DFT results

Crystal, System, Method, Remark, Magnitude of the energy change of the defect from one domain to the other [eV]
Al substituting for Hf at a (011)-oriented head-to-tail 90° domain wall in ferroelectric orthorhombic HfO2 (Pca21), "twin law (a,b,c) → (a,c,b), defect of charge -1 at (0.5, 0.5, 0) in the nonpolar parent-phase cell, 1 defect/74 Å² of wall", r²SCAN on r²SCAN+rVV10 geometries, "not checked against measurements; the two domains differ here, though by symmetry they shouldn't; the periodic cell distorts the wall's potential step; uncorrected for its images' field, which can attract the wall", 0.041
La on the Al site at the 180° domain boundary on the (21-30) plane in wurtzite AlN, "an IDB* broken by a kink at every 2.5 cells, which steps forward by shifting these kinks along, carrying one defect of charge 0 on every 82 Å² of wall", LDA on r²SCAN+rVV10 geometries, not checked against measurements, 0.000
vacancy on the O sublattice at the 180° ferroelectric domain wall on (010) in polar orthorhombic (Pca2₁) Hf0.5Zr0.5O2, "tetragonal pattern maintained, in-register polar layers, cation planes alternating along the c axis, defect charge +2, position (0.25, 0.75, 0.25) in nonpolar parent coordinates, O site with CN = 3, DW area per defect 53 Å²", r²SCAN+rVV10, "not checked against measurements; uncorrected for its images' field, which can attract the wall", 0.009
"La-doped Pca21 HfO2 (La_Hf + V_O pair at a head-to-tail 90° DW, wall plane (011))", "a twin that exchanges b and c, by the operation (a,c,b), charge +1, defect at (0, 0, 0) and (0.25, -0.25, -0.25) of the non-polar parent's cell, 3-fold O site, one defect per 74 Å² of wall", r²SCAN+rVV10, "not checked against measurements; the periodic cell distorts the wall's potential step; uncorrected for its images' field, which can attract the wall", 0.000
interstitial O at the 180° domain wall on (010) in polar orthorhombic (Pca21) HfO2, "Pbca-like wall, tetragonal mode reversed, polar layers in registry, charge state -2, defect at (0, 0, 0.5) in the nonpolar parent cell, one defect per 53 Å² of wall", r²SCAN on r²SCAN+rVV10 geometries, "not checked against measurements; the defect partly reverses its neighbours; the defect changes its form as the wall passes; uncorrected for its images' field, which can attract the wall", 0.000
Al_Hf–V_O complex at the 180° (100) domain wall in orthorhombic Pca2_1 Hf0.5Zr0.5O2, "tetragonal pattern flipped across the wall, polar layers lined up, alternating cation planes stacked along c, complex in the +1 charge state occupying (0, 0, 0) and (0.25, -0.25, -0.25) of the nonpolar parent structure, 3-coordinated oxygen site, one complex every 51 Å² of wall", r²SCAN on r²SCAN+rVV10 geometries, "not checked against measurements; the defect partly reverses its neighbours; the defect changes its form as the wall passes; uncorrected for its images' field, which can attract the wall", 0.559
La_Zr–V_O complex at the 180° (010) domain wall in orthorhombic Pca2_1 ZrO2, "opposite sign of tetragonal distortion in the two domains, no polar-layer offset, local Pbca structure, defect of charge +1 at fractional coordinates (0, 0, 0) and (-0.25, -0.25, 0.25) of the paraelectric parent, 3-coordinated oxygen site, wall area 54 Å² per defect", HSE06 on r²SCAN+rVV10 geometries, "not checked against measurements; uncorrected for its images' field, which can attract the wall; the defect changes its form as the wall passes", 0.002
Y_Hf–V_O complex at the 180° (010) domain wall in orthorhombic Pca2_1 HfO2, "opposite sign of tetragonal distortion in the two domains, no polar-layer offset, local Pbca structure, defect of charge +1 at fractional coordinates (0, 0, 0) and (0.25, -0.25, -0.25) of the paraelectric parent, 3-coordinated oxygen site, wall area 53 Å² per defect", HSE06 on r²SCAN+rVV10 geometries, "not checked against measurements; the defect partly reverses its neighbours; the defect changes its form as the wall passes; uncorrected for its images' field, which can attract the wall", 0.103